According to DFT-HSE06, the point defect Rh$_{W}$ in 2H-Se$_2$W (No. 194) (with the pure elements as reservoirs) (remark: a hybrid suits this metal reservoir poorly; not checked against measurements) has a formation energy (E$_F$ = E$_g$/2) of 2.66 eV, a lowest-formation-energy charge state at midgap of 0.00 e, a charge-state +1 formation energy (E$_F$ at the VB maximum) of 2.17 eV, a charge-state 0 formation energy (E$_F$ at the VB maximum) of 2.66 eV, a charge-state -1 formation energy (E$_F$ at the VB maximum) of 3.44 eV and a charge-state -2 formation energy (E$_F$ at the VB maximum) of 4.89 eV.
At the r2SCAN+rVV10 level, Cl-adsorbed InP(110) (θ = 2.7 Cl/nm², initially adsorbate-free surface) (1.47 nm² cell) (remark: a rebuilt layer, which a real surface needn't reach; from a provisional projection) shows an ICOHP_avg,before of retained P–In back bonds for surface P that ends up bonded to 1 added Cl of -5.07 eV and an ICOHP_avg,after of retained P–In back bonds for surface P coordinated by 1 added Cl of -3.86 eV.